{"formula": "CdSe2O5", "sg": "C2/c, No. 15", "xc": "DFT (r2SCAN)", "hole effective mass at 19° from the c* axis [m_e]": 1.7, "effective hole mass along a direction 19° from the a axis [m_e]": 2.3, "m_h* along b [m_e]": 6.7}